α-phase Al2O3(0001), bare before modification, O replaced by 2 F, 2.9 per nm², recoil ejection of F from the surface, momentum imparted along the outward normal to F lying 0.32 Å below the uppermost atom and held to the surface by 2 F-Al bonds, 1.37 nm² surface cell at 0 K | r2SCAN molecular dynamics (remark: not checked against measurements; the fragment may still share charge with the slab where its flight was stopped; from the kinematics of one elastic head-on hit from behind, so not a sputtering threshold) | minimum He ion energy to give the threshold recoil: 17.0 eV | minimum Ne ion energy to give the threshold recoil: 9.79 eV | minimum Ar ion energy to give the threshold recoil: 11.2 eV | minimum Kr ion energy to give the threshold recoil: 16.2 eV | minimum Xe ion energy to give the threshold recoil: 22.1 eV | minimum electron energy to give the threshold recoil: 78.6 keV
GaN(0001), with H on three in four of the top Ga atoms, recoil ejection of N from the surface, momentum imparted along the outward normal to N lying 2.31 Å below the uppermost atom and held to the surface by 4 N-Ga bonds, 1.05 nm² surface cell at 0 K | r2SCAN molecular dynamics (remark: not checked against measurements; from the kinematics of one elastic head-on hit from behind, so not a sputtering threshold) | minimum He ion energy to give the threshold recoil: 16.8 eV | minimum Ne ion energy to give the threshold recoil: 12.0 eV | minimum Ar ion energy to give the threshold recoil: 15.1 eV | minimum Kr ion energy to give the threshold recoil: 23.7 eV | minimum Xe ion energy to give the threshold recoil: 33.3 eV | minimum electron energy to give the threshold recoil: 69.5 keV
initially bare Cu(111), then modified (added H: 13.7 per nm²), recoil ejection of H from the surface, kick along the outward normal to the H atom, which has 3 H-Cu bonds to the surface and is outermost, 0.66 nm² cell at 0 K | r2SCAN molecular dynamics (remark: this method missed its lab check on differences between elements' cohesive energies; from the kinematics of one elastic head-on hit from behind, so not a sputtering threshold) | minimum He ion energy to give the threshold recoil: 4.19 eV | minimum Ne ion energy to give the threshold recoil: 14.9 eV | minimum Ar ion energy to give the threshold recoil: 28.0 eV | minimum Kr ion energy to give the threshold recoil: 57.3 eV | minimum Xe ion energy to give the threshold recoil: 89.0 eV | minimum electron energy to give the threshold recoil: 1.24 keV
(001) face of monoclinic HfO2, reconstructed while bare and then modified by replacing O with 2 F at 2.8 per nm², recoil ejection of Hf from the surface, 0 K, 1.06 nm² cell, Hf kicked outward along the normal, 4 Hf-O and 2 Hf-F bonds to the surface, 1.21 Å below the topmost atom | r2SCAN molecular dynamics (remark: not checked against measurements; may be off, as the trajectory didn't conserve energy well; it passes close to another atom; from the kinematics of one elastic head-on hit from behind, so not a sputtering threshold) | minimum He ion energy to give the threshold recoil: 197 eV | minimum Ne ion energy to give the threshold recoil: 46.2 eV | minimum Ar ion energy to give the threshold recoil: 28.2 eV | minimum Kr ion energy to give the threshold recoil: 19.4 eV | minimum Xe ion energy to give the threshold recoil: 17.3 eV | minimum electron energy to give the threshold recoil: 779 keV